Simulation summary

Calculations on the (110) surface of NaH (space group Fm-3m) (6.8 Å film) with GGA-PBE yield a calculated energy gap of 2.9 eV.